DFT results

[derived from r2SCAN, and from the RPA on the lowest face (on RPBE's orbitals, with r2SCAN's relaxation)] hexagonal ZnTiO3: RPA-based ideal brittle fracture toughness KG = 0.478 MPa √m
[derived from r2SCAN, and from the RPA on the lowest face (on RPBE's orbitals, with r2SCAN's relaxation)] GaAlP2 [P-4m2, No. 115]: RPA-based ideal brittle fracture toughness KG = 0.546 MPa √m
[derived from r2SCAN, and from the RPA on the lowest face (on RPBE's orbitals, with r2SCAN's relaxation)] stishovite (SiO2) [P42/mnm]: RPA-based ideal brittle fracture toughness KG = 1.223 MPa √m
[derived from r2SCAN, and from the RPA on the lowest face (on RPBE's orbitals, with r2SCAN's relaxation)] LiBaLuS3 [C2/m, No. 12]: RPA-based ideal brittle fracture toughness KG = 0.321 MPa √m
[derived from r2SCAN, and from the RPA on the lowest face (on RPBE's orbitals, with r2SCAN's relaxation)] rock-salt MgS [Fm-3m]: RPA-based ideal brittle fracture toughness KG = 0.4 MPa √m
[derived from r2SCAN+rVV10, and from the RPA on the lowest face (on RPBE's orbitals, with r2SCAN+rVV10's relaxation)] Ruddlesden-Popper Ba2PbO4: RPA-based ideal brittle fracture toughness KG = 0.419 MPa √m
[derived from r2SCAN, and from the RPA on the lowest face (on RPBE's orbitals, with r2SCAN's relaxation)] B3 MgSe: RPA-based ideal brittle fracture toughness KG = 0.237 MPa √m
[derived from r2SCAN, and from the RPA on the lowest face (on RPBE's orbitals, with r2SCAN's relaxation)] KCl: RPA-based ideal brittle fracture toughness KG = 0.097 MPa √m
[derived from r2SCAN, and from the RPA on the lowest face (on RPBE's orbitals, with r2SCAN's relaxation)] ZnBeSi2N4 [I-4, No. 82]: RPA-based ideal brittle fracture toughness KG = 1.366 MPa √m
[derived from r2SCAN+rVV10, and from the RPA on the lowest face (on RPBE's orbitals, with r2SCAN+rVV10's relaxation)] Ruddlesden-Popper Ba2SnO4 [I4/mmm, No. 139]: RPA-based ideal brittle fracture toughness KG = 0.426 MPa √m
[derived from r2SCAN, and from the RPA on the lowest face (on RPBE's orbitals, with r2SCAN's relaxation)] RbLaO2 [R-3m, No. 166]: RPA-based ideal brittle fracture toughness KG = 0.325 MPa √m
[derived from r2SCAN, and from the RPA on the lowest face (on RPBE's orbitals, with r2SCAN's relaxation)] Be2GeSiN4 [I-4]: RPA-based ideal brittle fracture toughness KG = 1.465 MPa √m
[derived from r2SCAN, and from the RPA on the lowest face (on RPBE's orbitals, with r2SCAN's relaxation)] rock-salt PbS: RPA-based ideal brittle fracture toughness KG = 0.258 MPa √m
[derived from r2SCAN, and from the RPA on the lowest face (on RPBE's orbitals, with r2SCAN's relaxation)] BaZnBe2O4 [P-62c, No. 190]: RPA-based ideal brittle fracture toughness KG = 0.552 MPa √m
[derived from r2SCAN, and from the RPA on the lowest face (on RPBE's orbitals, with r2SCAN's relaxation)] LuBi2O4Cl [P4/mmm, No. 123]: RPA-based ideal brittle fracture toughness KG = 0.327 MPa √m
[derived from r2SCAN, and from the RPA on the lowest face (on RPBE's orbitals, with r2SCAN's relaxation)] DySiO [R-3m, No. 166]: RPA-based ideal brittle fracture toughness KG = 0.63 MPa √m